First-principles data

With r2SCAN+rVV10 with HSE06 band edges, we obtain for B6O(01-12) with an IrF3(01-12) overlayer a valence offset (film less substrate) of -0.52 eV and a conduction offset (film less substrate) of -0.09 eV.